Relaxed structures from a DFT study of interstitial O near the interface of amorphous HfO2 on amorphous InGa3Zn2O8

They can include metastable forms and reference structures, such as a clean host or a free molecule. Learned potentials proposed many of the starting structures, and made any amorphous part.

A periodic cell (Ga60Hf80In20O321Zn40, charge -2), relaxed in HSE06:
521
Lattice="11 11 0 -11 11 0 0 0 25.96" pbc="T T T"
O -4.741 8.412 0.007
Ga 0.835 15.837 0.142
Ga 0.857 4.868 0.155
O 0.601 1.339 0.382
O 0.637 12.331 0.397
Ga -9.221 9.334 0.544
Ga 1.801 9.366 0.58
O -6.74 10.994 0.645
O 4.493 5.748 0.728
O 4.318 10.982 0.679
O 4.485 16.756 0.699
O 0.483 8.098 0.837
O 0.581 18.971 0.758
O -0.739 5.859 0.925
O -7.566 8.466 0.896
O 3.44 8.464 0.922
O -0.783 16.81 0.927
Zn -6.258 12.895 0.97
Zn 4.741 12.887 1.021
In -1.29 2.493 1.117
In -1.257 13.432 1.103
O -3.291 9.968 1.299
O 7.659 10.008 1.278
O 1.804 5.526 1.645
O 1.792 16.514 1.615
O -3.823 16.85 1.647
O -3.834 5.876 1.7
Zn -3.719 11.861 1.685
Zn 7.261 11.883 1.694
Zn -3.947 7.997 1.79
Zn 7.088 7.956 1.762
In -1.231 9.813 1.85
In 9.738 9.88 1.806
O -10.025 10.35 1.912
O 1.013 10.367 1.958
Zn 5.705 15.584 2.018
Ga -6.514 9.775 2.072
Ga 4.501 9.793 2.129
Ga -9.642 12.291 2.124
O -7.896 13.032 2.144
O -4.82 13.61 2.133
O 6.216 13.633 2.139
Zn -5.297 15.58 2.086
Ga 1.366 12.292 2.163
O 3.124 13.024 2.197
Ga 0.456 17.748 2.247
Ga 0.482 6.777 2.252
O -1.937 18.867 2.26
O 0.53 3.032 2.376
In 3.451 6.788 2.449
O -2.009 7.779 2.371
O 0.528 14.01 2.419
In 3.424 17.807 2.399
O -1.656 11.857 2.467
O 9.302 11.898 2.481
O -2.156 14.689 2.543
Ga -2.133 16.559 2.493
O -2.141 3.757 2.602
Zn 2.571 3.85 2.646
Ga -2.15 5.648 2.566
Zn 2.558 14.862 2.585
O -5.776 8.099 2.832
O 5.224 8.093 2.87
O -5.261 11.046 2.95
O 5.735 11.093 3.02
O 1.692 7.853 3.136
O 1.638 18.848 3.134
O 4.223 15.939 3.249
O 4.179 4.915 3.322
O -7.717 10.171 3.415
O -0.446 5.813 3.542
O 3.311 10.179 3.48
O -0.47 16.761 3.525
Zn -3.486 13.827 3.635
Ga -9.551 9.663 3.699
Ga 1.476 9.665 3.737
Zn -6.998 12.001 3.661
Zn 7.471 13.907 3.672
Zn 3.986 12.029 3.764
Ga 0.092 4.075 3.865
O -0.754 9.659 3.991
Ga 0.138 15.059 3.96
O -0.731 20.702 3.971
O 1.142 11.747 4.083
O -9.869 11.782 4.057
O -2.927 17.182 4.137
O -2.859 6.06 4.342
Ga -4.292 10.651 4.439
O 1.902 15.348 4.409
In -1.97 19.009 4.42
O 1.833 4.276 4.508
In -1.985 7.977 4.513
Ga 6.711 10.704 4.501
In -0.947 11.849 4.532
In 10.04 11.829 4.504
Ga -5.577 7.876 4.702
Ga 5.472 7.892 4.725
O -3.934 8.888 4.662
O 7.09 8.944 4.68
O 3.516 17.989 4.728
O 3.466 6.906 4.864
O -3.042 12.007 4.852
O -0.798 2.98 5.042
O 7.975 12.035 4.967
O -4.416 14.709 5.01
Ga 3.471 16.117 4.965
Ga 3.394 5.062 5.08
O 6.46 14.616 5.12
O -7.342 12.987 5.21
O -0.685 13.959 5.157
O 3.629 12.948 5.358
Ga -3.698 16.292 5.514
Ga -3.848 5.207 5.59
O 1.558 9.278 5.572
O 1.613 20.341 5.551
O -5.163 6.453 5.77
O 5.927 6.473 5.757
O -5.167 11.245 5.929
O 5.84 11.261 6.017
In -9.116 12.324 5.995
In 1.808 12.271 6.042
Zn -5.923 13.954 6.038
Ga 2.782 19.067 6.031
Ga 2.715 8.014 6.106
O -6.434 8.709 6.317
O 4.512 8.728 6.31
Zn 4.891 14.025 6.314
O -1.198 18.924 6.33
O -0.249 0.37 6.549
O -1.343 7.911 6.479
O -0.202 11.308 6.555
Zn 0.003 20.382 6.623
O 3.991 4.516 6.713
Zn -0.022 9.312 6.699
Ga -3.565 12.156 6.716
O 3.706 15.642 6.707
Ga -0.608 3.408 6.811
Ga 7.381 12.175 6.795
O 0.154 16.211 6.854
Ga -0.614 14.51 7.024
O -2.579 16.158 6.971
Ga -6.308 10.411 7.063
Ga 4.668 10.406 7.11
O 1.013 2.686 7.316
O -3.174 5.222 7.338
O -0.577 5.159 7.282
Ga -1.196 17.395 7.325
Zn 5.468 7.244 7.427
O 2.957 11.018 7.396
O -8.022 11.05 7.351
O -2.002 13.216 7.384
O -4.74 13.369 7.449
O 1.034 13.647 7.399
Zn -5.466 7.172 7.494
Zn 1.965 16.254 7.489
O -1.955 2.343 7.609
Ga -1.971 6.641 7.647
O 6.273 13.418 7.6
O 2.203 18.288 7.565
O 1.965 7.427 7.677
O -2.731 10.734 7.678
O 8.222 10.799 7.823
Ga 9.866 11.628 8.205
Ga -1.157 11.67 8.167
Zn 0.805 5.918 8.268
O -3.673 7.673 8.299
O 7.104 7.711 8.294
Ga 4.275 4.672 8.573
O -5.297 10.38 8.569
O 5.677 10.479 8.636
In -3.232 14.671 8.587
O 0.35 20.837 8.623
In -3.323 3.648 8.746
O 0.385 9.786 8.655
Ga 7.321 9.435 8.84
Ga -3.598 9.498 8.803
O 4.377 6.586 8.891
Ga 2.163 10.303 8.902
Ga -8.855 10.402 8.875
Zn 1.716 2.787 9.038
Zn 1.89 13.536 9.021
O -1.21 15.097 9.029
O -4.917 15.766 9.034
O -6.395 6.654 9.106
Zn -5.496 12.625 9.108
O -7.286 13.987 9.119
O -0.851 17.984 9.07
O -0.88 6.923 9.223
Zn 5.454 12.516 9.223
O 3.889 13.899 9.183
Ga 2.74 7.359 9.446
Ga 2.743 18.378 9.367
O 3.432 9.134 9.542
O -7.625 9.188 9.518
O 2.125 5.526 9.644
Ga 4.289 15.693 9.588
O 2.434 16.462 9.588
O -3.754 13.067 9.806
O -9.101 11.84 9.949
O 6.187 15.709 9.937
Ga -0.336 19.637 9.921
In 6.417 6.61 10.04
Ga -0.344 8.701 9.998
O -2.071 9.448 10.045
O 2.007 11.707 10.04
O 9.871 11.973 10.043
O -1.021 12.056 9.982
O 8.872 9.236 10.135
O 7.137 13.104 10.114
Ga -1.171 16.529 10.173
In -4.546 6.833 10.279
O -2.139 4.219 10.504
O 6.363 8.882 10.533
O -4.545 9.031 10.523
O 1.272 18.846 10.543
O 1.28 7.924 10.63
Ga -6.199 9.957 10.573
O -6.215 11.774 10.647
Ga 4.764 9.894 10.681
O 1.077 3.194 10.808
Ga -1.475 5.935 10.75
O 1.479 14.134 10.785
O -2.868 16.719 10.834
O 4.801 11.713 10.861
Ga 8.3 12.053 11.02
Ga -2.614 12.416 10.981
Zn 0.457 11.367 11.103
In -7.689 13.069 11.135
Zn 0.474 0.49 11.171
O -2.749 7.067 11.306
In 3.334 13.062 11.302
Ga 1.794 4.891 11.427
O 3.839 15.287 11.449
Ga 1.975 15.944 11.435
Ga -2.998 9.167 11.637
Zn 7.185 14.564 11.627
O -0.019 16.204 11.602
O 3.482 4.062 11.707
Ga 7.854 9.099 11.678
O -0.071 5.394 11.764
O 5.24 6.546 11.764
O 0.066 20.644 11.829
O -0.061 9.597 11.869
O -5.631 6.731 12.038
O -2.224 13.849 12.038
In -0.245 14.084 12.043
In -0.709 3.191 12.095
O 7.592 10.838 12.214
O -6.538 9.466 12.309
O -3.124 11.161 12.255
O 4.361 9.349 12.385
Zn -3.126 15.572 12.396
Ga 4.794 4.982 12.506
Ga 1.083 8.092 12.523
O 8.392 13.169 12.517
Ga 1.104 19.09 12.456
Ga 4.956 16.119 12.648
O 2.143 17.462 12.722
O 2.046 6.385 12.82
O 0.059 1.33 12.896
O -8.123 12.065 12.9
O 0.283 12.235 12.876
Zn 5.614 8.014 13.055
O 7.566 8.032 13.052
O -4.806 14.993 13.117
O 1.7 14.988 13.122
Zn -5.294 8.272 13.194
O 2.992 12.265 13.159
O 6.096 14.809 13.175
O -3.427 8.739 13.329
O 1.218 3.813 13.399
O -0.347 18.433 13.434
O -0.443 7.487 13.515
Zn -0.621 10.521 13.484
Zn -0.594 21.378 13.483
Zn -7.616 10.285 13.58
Zn 3.388 10.372 13.607
O -1.402 4.276 13.8
O -1.991 16.261 13.795
Hf 0.156 5.582 13.925
Hf 0.234 16.509 13.854
O 2.122 19.691 14.028
Hf 1.674 2.067 14.094
O 2.105 8.648 14.055
Hf 7.412 11.915 14.116
Hf 1.685 13.334 14.24
O 4.211 5.237 14.308
Hf -3.629 11.681 14.256
O -0.283 14.506 14.349
Zn -2.187 18.197 14.292
Zn -2.069 7.936 14.437
O 4.28 16.319 14.355
Hf 3.186 17.997 14.637
Hf 3.154 6.937 14.667
O 8.889 10.743 14.662
O -2.097 10.601 14.848
O -5.255 12.96 14.827
O 4.986 7.841 14.89
O -6.056 7.995 14.953
O 5.696 12.84 14.976
O 0.344 10.483 15.137
Hf -5.482 14.947 15.131
O 0.396 21.587 15.125
O 6.239 10.435 15.251
O -4.907 10.553 15.349
O -2.453 13.069 15.265
O 8.525 13.15 15.347
Hf 5.25 14.785 15.254
O 1.695 16.77 15.278
O 1.628 5.73 15.352
O 3.191 10.643 15.511
O -7.782 10.669 15.486
O -7.833 13.589 15.511
O 3.161 14.018 15.541
Hf -1.884 15.147 15.601
Hf -2.132 4.168 15.738
O -3.991 4.902 15.698
O -0.966 5.871 15.702
O -3.875 15.967 15.691
O 0.608 1.979 15.799
O -0.774 16.858 15.773
O 0.881 12.745 16.01
O -2.905 18.858 16.012
O -3.014 7.907 16.088
Hf -0.953 11.81 16.126
Hf 9.966 11.81 16.087
Hf 1.587 9.401 16.181
Hf -6.416 11.937 16.177
Hf 1.58 20.399 16.165
Hf 6.27 8.644 16.348
Hf 4.812 11.487 16.331
Hf -4.842 8.774 16.475
O 2.792 7.676 16.578
O 2.777 18.667 16.592
O 0.014 8.022 16.789
O 0.085 19.054 16.798
O -0.029 3.986 17.039
Hf 0.616 6.08 17.073
O 0.14 14.939 17.078
Hf 0.773 17.116 17.067
Hf 1.85 2.925 17.19
O -5.678 14.894 17.153
Hf 1.978 13.934 17.306
O 5.29 14.923 17.253
O -0.939 10.336 17.546
O 10.019 10.336 17.495
O -5.508 7.123 17.577
O 5.554 7.115 17.572
O 4.912 9.73 17.608
O -2.451 15.225 17.597
O -2.574 4.238 17.724
Hf -1.86 8.423 17.739
O -5.038 12.143 17.652
O 6.139 12.14 17.722
Hf -1.812 19.388 17.706
Hf -4.118 16.459 17.814
O -1.447 1.78 17.877
Hf -4.229 5.497 17.865
O -3.535 9.591 17.95
O -6.081 9.668 17.919
O -8.838 10.054 17.906
O 3.593 12.658 17.853
O -7.511 12.774 17.895
O -1.37 12.766 17.899
O 2.163 4.784 17.999
O 7.46 9.496 17.956
O 2.175 10 17.958
O 2.272 15.835 18.06
Hf 3.717 8.024 18.414
Hf -7.31 8.035 18.457
O 1.055 1.706 18.61
O -2.732 17.75 18.638
O -2.778 6.777 18.663
O 1.172 12.748 18.779
Hf -0.887 14.592 18.833
Hf -0.941 3.586 18.869
O -0.241 5.705 18.924
Hf -5.728 13.747 18.86
Hf 5.316 13.7 18.905
O -0.198 16.71 18.892
O 1.717 7.473 19.029
O 1.706 18.484 19.035
Hf -4.573 10.877 19.23
Hf 10.145 11.384 19.226
Hf 6.554 10.873 19.275
Hf -8.319 11.423 19.347
Hf -0.892 11.359 19.293
Hf 2.723 11.408 19.361
O -4.818 15.596 19.496
O -0.853 19.364 19.547
O 3.877 6.34 19.614
O -0.874 8.359 19.557
O 6.159 15.616 19.56
O 3.889 17.404 19.702
O -4.064 13.002 19.82
Hf 1.8 5.571 19.91
O 6.981 13.008 19.9
Hf 1.805 16.595 19.939
O 3.474 9.35 20.048
O -6.37 11.897 20.012
O 4.696 11.866 20.011
O -7.713 9.383 20.11
O 8.445 10.742 20.122
O -2.623 10.75 20.117
O -10.195 10.715 20.19
O 0.809 10.686 20.214
O -2.117 15.464 20.209
O 0.753 3.855 20.312
O -2.109 4.471 20.279
O 0.764 14.883 20.338
O -1.101 2.026 20.446
Hf -1.558 6.452 20.436
O -6.849 14.409 20.439
Hf -1.523 17.435 20.405
Hf 0.932 8.687 20.504
O -1.093 13.031 20.459
O 4.174 14.375 20.47
Hf 0.957 19.715 20.531
O -4.864 9.714 20.941
O 6.217 9.711 20.957
Hf 4.739 5.282 21.181
O 2.419 12.484 21.202
O -8.64 12.552 21.151
Hf -3.409 14.263 21.235
Hf 4.737 16.277 21.224
O 0.401 6.74 21.282
O -2.955 7.656 21.319
Hf 7.595 14.282 21.303
O 0.407 17.741 21.281
O -2.898 18.64 21.323
Hf 0.566 2.266 21.526
Hf 0.622 13.248 21.478
O 2.676 5.596 21.736
Hf -2.91 9.6 21.808
Hf 8.173 9.577 21.821
O 2.667 16.566 21.77
Hf -6.63 9.019 21.879
Hf 4.437 9.024 21.87
O -0.766 9.426 21.936
O -5.719 7.155 22.034
O 5.304 7.151 21.984
Hf -6.804 12.981 22.012
O -4.377 15.884 22.006
O -0.687 20.44 21.951
O -4.379 4.899 22.056
O 2.307 8.425 22.093
Hf 4.228 12.97 22.055
O 2.281 19.402 22.156
O -1.884 5.701 22.482
O -6.774 10.942 22.533
O -4.798 13.14 22.491
O -1.877 16.648 22.454
O 4.299 10.932 22.56
O 6.23 13.152 22.55
O -2.301 2.803 22.94
O -2.33 13.771 22.89
O 4.231 14.945 22.931
O -6.785 14.95 22.899
Hf -3.759 17.651 22.929
Hf -3.774 6.677 22.955
O 0.472 3.455 23.126
Hf 1.652 6.774 23.061
O 0.488 14.408 23.107
Hf 1.618 17.737 23.081
O 0.429 0.926 23.243
O 0.434 11.898 23.232
O -3.851 8.717 23.474
O 7.167 8.704 23.452
O -2.348 10.745 23.479
O 8.709 10.703 23.507
Hf -0.362 10.14 23.723
Hf -1.329 4.355 23.844
Hf -1.323 15.296 23.805
Hf -0.296 21.129 23.765
O 0.371 8.22 23.97
O -6.761 8.914 24.018
O 4.265 8.894 24.026
O -7.85 12.695 24.031
O 3.187 12.677 24.043
O 0.319 19.172 23.971
O 3.098 6.351 24.405
Hf -3.908 13.202 24.376
Hf 7.094 13.239 24.436
O 3.091 17.345 24.409
O 0.307 5.796 24.482
O -5.21 5.972 24.477
O 5.77 5.954 24.454
O 0.278 16.758 24.488
Hf -7.092 10.85 24.559
Hf 3.946 10.829 24.583
Hf 1.252 2.178 24.674
O -2.543 6.678 24.73
O -4.937 11.309 24.688
O 6.108 11.315 24.716
Hf 1.276 13.131 24.667
O -2.564 17.653 24.705
Hf 4.134 4.481 24.774
Hf 4.122 15.486 24.804
O -2.974 3.986 25.024
O -9.112 10.28 24.95
O 1.956 10.309 24.996
O -2.97 14.938 24.985
Hf -3.511 9.949 25.134
Hf 7.497 9.925 25.121
Hf -6.371 7.453 25.344
Hf -0.799 7.367 25.376
Hf 4.63 7.439 25.375
O -5.584 14.01 25.388
O 5.41 14.021 25.441
Hf -0.83 18.341 25.396
O -0.336 3.509 25.531
O 2.318 3.823 25.465
O -1.405 9.414 25.483
O -0.336 14.461 25.508
O 2.315 14.798 25.467
O -1.378 20.411 25.53
Zn -3.763 5.543 25.796
Zn -3.78 16.482 25.755
O -2.8 12.312 25.875
O 8.23 12.375 25.905
O 6.29 8.369 25.954
